Calculated properties

Na2W4O13 [P21] was studied in DFT-r2SCAN, where its formation enthalpy equals -2.26 eV/atom. Experimentally, Na2W4O13 (P-1) has a formation enthalpy of -2.352 eV/atom.